First-principles data

[rev-vdW-DF2] WSSe (Se-W-S upward) sliding atop WSSe (S-W-Se upward) from AbA BcB to AbA CaC stacking, under 4 GPa of vertical compressive stress, atomic planes lettered upward, capitals mark anions (remark: not checked against measurements; sensitive to the choice of valence shells): interlayer sliding barrier = 37.91 meV per unit cell, interlayer slip barrier per unit interface area = 4.187 meV/Å², maximum interlayer shear stress = 1127 MPa
[rev-vdW-DF2] AP-stacked bilayer SnS₂ along the sliding path from AbC AcB to AbC BaC, under 4 GPa of vertical compressive stress, atomic planes lettered upward, capitals mark anions (remark: not checked against measurements; this method probably binds layers somewhat too strongly): interlayer sliding barrier = 58.20 meV per unit cell, interlayer slip barrier per unit interface area = 4.973 meV/Å²